Computed values

## La3CrAlS7 (space group P63), Cl substituting for S (site 1 of 3), 1 in 14
HSE06 results
remark: doubtful: it includes the strain energy of another functional's geometry
substitutional energy: 0.9 eV

## Al5AsSb4 (space group I-4), Bi substituting for Sb, 1 in 16
r2SCAN results
substitutional energy: 0.6 eV

## Ag₂CdSnSe₄ (space group I4̄2m), Bi replacing Se (BiSe), 1 in 20
HSE06 results
remark: doubtful: the cell isn't fully relaxed
substitutional energy: 1.8 eV

## Zr₆FeSb₂ (space group P31m), Ta replacing Zr (TaZr) (14-fold site), 1 in 18
r2SCAN+SOC results
remark: doubtful: it includes the strain energy of another functional's geometry
substitutional energy: 0.4 eV

## M-type GdTaO4 (space group C2/c), Nb substituting for Gd, 1 in 4
PBEsol results
substitutional energy: 5.3 eV

## Ta2W4Mo (space group R-3m), Mn substituting for W (next to 3 Mo, 4 Ta and 7 W), 1 in 16
r2SCAN results
substitutional energy: 0.8 eV

## B20 PtAl (space group P213), Ag substituting for Pt, 1 in 16
OFR2 results
remark: doubtful: it includes the strain energy of another functional's geometry
substitutional energy: 1.6 eV

## PdAl (space group P2₁3), Ag replacing Pd (AgPd), 1 in 16
LDA results
remark: doubtful: it includes the strain energy of another functional's geometry
substitutional energy: 1.3 eV

## HPbSeBr (space group C2/m), S replacing Br (SBr), 1 in 6
rVV10 results
substitutional energy: 2.0 eV

## gamma-tellurium dioxide, Y replacing Te (YTe), 1 in 8
optB88-vdW results
remark: doubtful: it includes the strain energy of another functional's geometry
substitutional energy: -6.4 eV

## TaWMo2Co12 (space group P-6m2), Re substituting for Mo, 1 in 6
r2SCAN+rVV10 results
remark: doubtful: it includes the strain energy of another functional's geometry
substitutional energy: 0.1 eV

## BaCa₃Pd (space group I4mm), Au replacing Pd (AuPd), 1 in 5
r2SCAN+rVV10 results
substitutional energy: -0.3 eV